Calculated properties

| crystal | space group | system | theory | remark | ⁶⁹Ga principal hyperfine coupling constant (smallest in magnitude) [MHz] | intermediate-magnitude principal value of the ⁶⁹Ga hyperfine tensor [MHz] | gallium-69 hyperfine parameter along the principal axis of strongest coupling [MHz] |
|---|---|---|---|---|---|---|---|
| wurtzite GaN | P6$_{3}$mc, #186 | Ti interstitial (Ti$_\text{i}$), charge +2, spin 1, about C3v symmetry, nucleus: Ga with 4 N at 1.82 to 2.12 Å and 1 Ti at 2.34 Å, 2.34 Å from the atom with the most spin, mean of 3 alike | hybrid DFT (HSE06) | the isotropic part lacks core polarization | 20.9 | 23.0 | 45.5 |